DFT results

rhombohedral vanadium hafnium tantalum carbide (V2HfTa2C5) (R3m), point defect Va_Hf[0], 40-atom cell, from the pure elements by PET-OMat-S (machine-learned potential) → E_form 5.71 eV
trigonal rubidium manganese vanadium bromide (RbMnVBr6) (P312), point defect H_i[0], 27-atom cell, from the pure elements by r2SCAN+rVV10 (remark: doubtful: it includes the strain energy of another functional's geometry) → E_form 0.38 eV
Pb2SnS2Se (P1), neutral Sn interstitial, 36-atom cell, from the pure elements by TM (remark: doubtful: it includes the strain energy of another functional's geometry) → E_form 1.30 eV
D019 Co3Pt (P63/mmc), neutral Pt vacancy, 24-atom cell, Pt-rich by r2SCAN+rVV10 → E_form 2.73 eV